First-principles data

| Formula | Case | Functional | Remark | Result |
|---|---|---|---|---|
| the aqueous oxidation of the Ge-Ge bond of Ge(OH)3-GeH3 (a cluster model of germanium) by H2O2 | 3 further explicit waters, etchant at 1 mol/L, multistep oxidation | ωB97M-V/C-PCM//B3LYP-D4 | this method missed its lab check; the change with temperature is unreliable; ωB97M-V's barriers for Ge and SiGe are far above those from measured etch rates | log10 of the Eyring rate constant per bond (s⁻¹) at 80 °C and 1 M etchant -5.4 |
| aqueous oxidation of the Si-C bond of Si(OH)3-CH3 (a cluster model of a low-k organosilicate) by peracetic acid | 3 further explicit waters, etchant at 1 mol/L, multistep oxidation | ωB97M-V/C-PCM//B3LYP-D4 | this method missed its lab check; the change with temperature is unreliable; probably too high, as this functional overestimates saddles with a long O-O bond | log10 of the Eyring rate constant per bond (s⁻¹) at 80 °C and 1 M etchant -14.3 |
| aqueous cleavage of the Sn-O bond of Sn(OH)3-OZn(OH)(H2O)2 (a cluster model of an oxide of In, Ga, Zn or Sn, such as IGZO or ITO) by H3PO4 | 3 further explicit waters, etchant at 1 mol/L, a path on which the metal first binds the new group | LC-ωPBE-D3(BJ)/SMD//B3LYP-D4 | this method missed its lab check; the change with temperature is unreliable; the metal has fewer neighbors than in many solids, so may react far more easily than its film; the metal may hold too few waters; ωB97M-V's barriers on metals are below measured ones; forms with a further bridge, which can be much lower, were left out | log10 of the Eyring rate constant per bond (s⁻¹) at 80 °C and 1 M etchant 4.0; log10 of the Eyring rate constant per bond (s⁻¹) at 160 °C and 1 M etchant 5.4 |
| aqueous-phase scission of the tantalum–oxygen bond in TaO(OH)2-OTaO(OH)2 (a molecular model for Ta2O5) by the F⁻ ion | 3 further explicit waters, etchant at 1 mol/L, a path on which the metal first binds the new group | LC-ωPBE-D3(BJ)/SMD//B3LYP-D4 | this method missed its lab check; the change with temperature is unreliable; the metal has fewer neighbors than in many solids, so may react far more easily than its film; the metal may hold too few waters; ωB97M-V's barriers on metals are below measured ones; forms with a further bridge, which can be much lower, were left out | log10 of the Eyring rate constant per bond (s⁻¹) at 80 °C and 1 M etchant 4.5 |
| cleavage of the Si–C bond in Si(OH)F2-CH3, a molecular model of low-k organosilicate glass, by the F⁻ ion in water | 3 further explicit waters, etchant at 1 mol/L, associative path | DLPNO-CCSD(T)/CBS//B3LYP-D4 plus ωB97M-V/SMD solvation | this method missed its lab check; the change with temperature is unreliable | log10 of the Eyring rate constant per bond (s⁻¹) at 80 °C and 1 M etchant -12.8 |
| the aqueous cleavage of the Si-O bond of Si(OH)3-OSi(OH)3 (a cluster model of SiO2) by OH⁻ | 1 further explicit water, etchant at 1 mol/L, associative path | PBE0-D3(BJ)/SMD//B3LYP-D4 | this method missed its lab check; the change with temperature is unreliable; with so few waters the separated reactants lie too high, so the etchant seems too reactive | log10 of the Eyring rate constant per bond (s⁻¹) at 80 °C and 1 M etchant 4.1 |
| the aqueous cleavage of the Ge-Si bond of Ge(SiH3)F2-SiH3 (a cluster model of SiGe) by HF | 3 further explicit waters, etchant at 1 mol/L, direct path with no adduct | r²SCAN-D4/SMD//B3LYP-D4 | this method missed its lab check; the change with temperature is unreliable; ωB97M-V's barriers for Ge and SiGe are far above those from measured etch rates | log10 of the Eyring rate constant per bond (s⁻¹) at 80 °C and 1 M etchant -10.8 |
| the aqueous cleavage of the Si-O bond of SiF2-O in the ring SiF2O(SiH2O)2 (a cluster model of strained SiO2) by water | 3 further explicit waters, in pure water, associative path | ωB97M-V/C-PCM//B3LYP-D4 | this method missed its lab check; the change with temperature is unreliable | log10(k_Eyring/s⁻¹) per bond at 80 °C in pure water 4.8; log10(k_Eyring/s⁻¹) per bond at 160 °C in pure water 4.8 |
| Ga–P bond cleavage in GaCl2(H2O)-PH2 (a cluster model of GaP) by HF in aqueous solution | 3 further explicit waters, etchant at 1 mol/L, a path on which the metal first binds the new group | r²SCAN-D4/SMD//B3LYP-D4 | this method missed its lab check; the change with temperature is unreliable; the metal has fewer neighbors than in many solids, so may react far more easily than its film; the metal may hold too few waters; ωB97M-V's barriers on metals are below measured ones | log10 of the Eyring rate constant per bond (s⁻¹) at 80 °C and 1 M etchant 7.6 |
| cleavage of the Si-N bond in Si(OH)3-NH2 (a Si3N4 model cluster) by aqueous F⁻ | 3 further explicit waters, etchant at 1 mol/L, associative path | r²SCAN-D4/SMD//B3LYP-D4 | this method missed its lab check; the change with temperature is unreliable; ωB97M-V's Si-N barriers are far below those from measured etch rates | log10 of the Eyring rate constant per bond (s⁻¹) at 80 °C and 1 M etchant 6.3 |
| aqueous-phase hydrolysis of the In-P linkage by water in the In(OH)2(H2O)-PH2 cluster representing InP | 3 further explicit waters, in pure water, hydrolysis | LC-ωPBE-D3(BJ)/SMD//B3LYP-D4 | this method missed its lab check; the change with temperature is unreliable; rough, as its top isn't a saddle; the metal has fewer neighbors than in many solids, so may react far more easily than its film; the metal may hold too few waters; ωB97M-V's barriers on metals are below measured ones | log10(k_Eyring/s⁻¹) per bond at 80 °C in pure water -2.5; log10(k_Eyring/s⁻¹) per bond at 160 °C in pure water -1.0 |
| Si-Si bond cleavage in Si(OH)2F-SiH3 (a cluster model of silicon) by OH⁻ in aqueous solution | 3 further explicit waters, etchant at 1 mol/L, associative path | DLPNO-CCSD(T)/CBS//B3LYP-D4 plus ωB97M-V/SMD solvation | this method missed its lab check; the change with temperature is unreliable | log10 of the Eyring rate constant per bond (s⁻¹) at 80 °C and 1 M etchant 5.2 |
| Si–O bond cleavage in Si(OH)F2-OSiH3 (a cluster model of SiO2) by H2SO4 in aqueous solution | 3 further explicit waters, etchant at 1 mol/L, its parts already together, associative path | PBE0-D3(BJ)/SMD//B3LYP-D4 | this method missed its lab check; the change with temperature is unreliable | log10 of the Eyring rate constant per bond (s⁻¹) at 80 °C and 1 M preassociated etchant 0.4; log10 of the Eyring rate constant per bond (s⁻¹) at 160 °C and 1 M preassociated etchant 0.9 |
| Si–O bond cleavage in SiF3-OSiH3 (a cluster model of SiO2) by aqueous F⁻ in the presence of NH4⁺ | 3 further explicit waters, etchant at 1 mol/L, its parts already together, associative path | r²SCAN-D4/SMD//B3LYP-D4 | this method missed its lab check; the change with temperature is unreliable | log10 of the Eyring rate constant per bond (s⁻¹) at 80 °C and 1 M preassociated etchant 7.3 |
| Sn-N bond breaking by aqueous HCl etchant on surface-oxidized Sn nitride (surface cluster model Sn(OH)3-NHSn(OH)3) | 3 further explicit waters, etchant at 1 mol/L, its parts already together, a path on which the metal first binds the new group | PBE0-D3(BJ)/SMD//B3LYP-D4 | this method missed its lab check; the change with temperature is unreliable; the metal has fewer neighbors than in many solids, so may react far more easily than its film; the metal may hold too few waters; ωB97M-V's barriers on metals are below measured ones; forms with a further bridge, which can be much lower, were left out | log10 of the Eyring rate constant per bond (s⁻¹) at 80 °C and 1 M preassociated etchant 5.3 |
| aqueous cleavage of the Si-As bond of SiH2(OH)-AsH2 (a cluster model of arsenic-doped silicon) by OH⁻ | 3 further explicit waters, etchant at 1 mol/L, associative path | ωB97M-V/C-PCM//B3LYP-D4 | this method missed its lab check; the change with temperature is unreliable | log10 of the Eyring rate constant per bond (s⁻¹) at 80 °C and 1 M etchant 5.0 |
| aqueous cleavage of the Hf-O bond of Hf(OH)3-OZr(OH)3 (a cluster model of doped or mixed HfO2) by HF | 3 further explicit waters, etchant at 1 mol/L, a path on which the metal first binds the new group | r²SCAN-D4/SMD//B3LYP-D4 | this method missed its lab check; the change with temperature is unreliable; the metal has fewer neighbors than in many solids, so may react far more easily than its film; the metal may hold too few waters; ωB97M-V's barriers on metals are below measured ones; forms with a further bridge, which can be much lower, were left out | log10 of the Eyring rate constant per bond (s⁻¹) at 80 °C and 1 M etchant 2.7 |
| aqueous-phase scission of the silicon–germanium bond in Si(GeH3)2(OH)-GeH3 (a molecular model for SiGe) by the F⁻ ion | 3 further explicit waters, etchant at 1 mol/L, associative path | PBE0-D3(BJ)/SMD//B3LYP-D4 | this method missed its lab check; the change with temperature is unreliable; ωB97M-V's barriers for Ge and SiGe are far above those from measured etch rates | log10 of the Eyring rate constant per bond (s⁻¹) at 80 °C and 1 M etchant 3.2 |
| aqueous cleavage of the Zn-O bond of Zn(OH)(H2O)2-OZn(OH)(H2O)2 (a cluster model of an oxide of In, Ga, Zn or Sn, such as IGZO or ITO) by acid hydrolysis with H3O⁺ | 3 further explicit waters, etchant at 1 mol/L, hydrolysis | LC-ωPBE-D3(BJ)/SMD//B3LYP-D4 | this method missed its lab check; the change with temperature is unreliable; a structure keeps a stray imaginary mode; the metal has fewer neighbors than in many solids, so may react far more easily than its film; the metal may hold too few waters; ωB97M-V's barriers on metals are below measured ones; forms with a further bridge, which can be much lower, were left out | log10 of the Eyring rate constant per bond (s⁻¹) at 80 °C and 1 M etchant 8.5; log10 of the Eyring rate constant per bond (s⁻¹) at 160 °C and 1 M etchant 9.3 |
| the aqueous cleavage of the Si-N bond of Si(NH2)2F-NHSiH3 (a cluster model of silicon nitride) by F⁻ | 6 further explicit waters, etchant at 1 mol/L, associative path | LC-ωPBE-D3(BJ)/SMD//B3LYP-D4 | this method missed its lab check; the change with temperature is unreliable; probably overstates the barrier, as another protonated group would leave first; ωB97M-V's Si-N barriers are far below those from measured etch rates | log10 of the Eyring rate constant per bond (s⁻¹) at 80 °C and 1 M etchant 3.9 |
| Si-Si bond cleavage in Si(OH)3-SiH2OH (a cluster model of silicon) by OH⁻ in aqueous solution | 3 further explicit waters, etchant at 1 mol/L, associative path | r²SCAN-D4/SMD//B3LYP-D4 | this method missed its lab check; the change with temperature is unreliable | log10 of the Eyring rate constant per bond (s⁻¹) at 80 °C and 1 M etchant 4.6 |
| the aqueous cleavage of the Si-O bond of Si(OH)F2-OSiH3 (a cluster model of SiO2) by water (helped by F⁻) | 3 further explicit waters, etchant at 1 mol/L, associative path | LC-ωPBE-D3(BJ)/SMD//B3LYP-D4 | this method missed its lab check; the change with temperature is unreliable | log10 of the Eyring rate constant per bond (s⁻¹) at 80 °C and 1 M etchant 4.2 |
| aqueous cleavage of the Si-N bond of Si(NHSiH3)3-NH2 (a cluster model of silicon nitride) by NH2OH (by its O) | 3 further explicit waters, etchant at 1 mol/L, associative path | ωB97M-V/C-PCM//B3LYP-D4 | this method missed its lab check; the change with temperature is unreliable; ωB97M-V's Si-N barriers are far below those from measured etch rates | log10 of the Eyring rate constant per bond (s⁻¹) at 80 °C and 1 M etchant -1.7 |
| the aqueous cleavage of the In-N bond of InCl2(H2O)-NH2 (a cluster model of InN) by acid hydrolysis with H3O⁺ | 3 further explicit waters, etchant at 1 mol/L, hydrolysis | PBE0-D3(BJ)/SMD//B3LYP-D4 | this method missed its lab check; the change with temperature is unreliable; the metal has fewer neighbors than in many solids, so may react far more easily than its film; the metal may hold too few waters; ωB97M-V's barriers on metals are below measured ones | log10 of the Eyring rate constant per bond (s⁻¹) at 80 °C and 1 M etchant 4.0; log10 of the Eyring rate constant per bond (s⁻¹) at 160 °C and 1 M etchant 5.6 |
| aqueous Si(OH)F2-CH2SiH3 + HF2⁻ reaction (Si-C bond broken, SiC or SiCO cluster model) | 3 further explicit waters, etchant at 1 mol/L, associative path | ωB97M-V/C-PCM//B3LYP-D4 | this method missed its lab check; the change with temperature is unreliable; B3LYP-D4 and ωB97M-V disagree, so the saddle may be misplaced | log10 of the Eyring rate constant per bond (s⁻¹) at 80 °C and 1 M etchant -5.4 |
| wet-etch step in which aqueous H2O2 breaks the Si-O bond of the SiO2 cluster model Si(OH)F2-OSiH3 while keeping its own O-O bond | 3 further explicit waters, etchant at 1 mol/L, associative path | ωB97M-V/C-PCM//B3LYP-D4 | this method missed its lab check; the change with temperature is unreliable | log10 of the Eyring rate constant per bond (s⁻¹) at 80 °C and 1 M etchant 0.8 |
| H3O⁺-promoted Si–O hydrolysis of the PSG cluster model SiF3-OPO(OH)2 in water | 3 further explicit waters, etchant at 1 mol/L, associative path | ωB97M-V/C-PCM//B3LYP-D4 | this method missed its lab check; the change with temperature is unreliable; probably too high, as the hydronium must stay beside the bond | log10 of the Eyring rate constant per bond (s⁻¹) at 80 °C and 1 M etchant 5.4; log10 of the Eyring rate constant per bond (s⁻¹) at 160 °C and 1 M etchant 4.7 |
| the aqueous cleavage of the Si-O bond of Si(OH)2-O in the ring Si(OH)2O(SiH2O)2 (a cluster model of strained SiO2) by water (helped by H3PO4) | 3 further explicit waters, etchant at 1 mol/L, associative path | PBE0-D3(BJ)/SMD//B3LYP-D4 | this method missed its lab check; the change with temperature is unreliable | log10 of the Eyring rate constant per bond (s⁻¹) at 80 °C and 1 M etchant 0.1; log10 of the Eyring rate constant per bond (s⁻¹) at 160 °C and 1 M etchant 0.2 |
| Si–N bond cleavage in Si(NH2)3-NHSi(CH3)3 (a cluster model of SiCN) by H3PO4 in aqueous solution | 3 further explicit waters, etchant at 1 mol/L, associative path | r²SCAN-D4/SMD//B3LYP-D4 | this method missed its lab check; the change with temperature is unreliable; probably overstates the barrier, as another protonated group would leave first; ωB97M-V's Si-N barriers are far below those from measured etch rates | log10 of the Eyring rate constant per bond (s⁻¹) at 80 °C and 1 M etchant 6.2; log10 of the Eyring rate constant per bond (s⁻¹) at 160 °C and 1 M etchant 7.7 |
| wet-etch reaction in which HF in water breaks the Si-Si bond of silicon modeled as a SiH2(OH)-Si(SiH3)3 cluster | 3 further explicit waters, etchant at 1 mol/L, associative path | LC-ωPBE-D3(BJ)/SMD//B3LYP-D4 | this method missed its lab check; the change with temperature is unreliable | log10 of the Eyring rate constant per bond (s⁻¹) at 80 °C and 1 M etchant 1.3 |
| the aqueous cleavage of the Ge-N bond of Ge(OH)3-NHGeH3 (a cluster model of germanium oxynitride) by H3PO4 | 3 further explicit waters, etchant at 1 mol/L, associative path | LC-ωPBE-D3(BJ)/SMD//B3LYP-D4 | this method missed its lab check; the change with temperature is unreliable | log10 of the Eyring rate constant per bond (s⁻¹) at 80 °C and 1 M etchant 6.4; log10 of the Eyring rate constant per bond (s⁻¹) at 160 °C and 1 M etchant 7.1 |
| the aqueous cleavage of the Si-O bond of Si(OH)2-O in the ring Si(OH)2O(Si(OH)2O) (a cluster model of strained SiO2) by F⁻ | 3 further explicit waters, etchant at 1 mol/L, associative path | r²SCAN-D4/SMD//B3LYP-D4 | this method missed its lab check; the change with temperature is unreliable | log10 of the Eyring rate constant per bond (s⁻¹) at 80 °C and 1 M etchant 9.2 |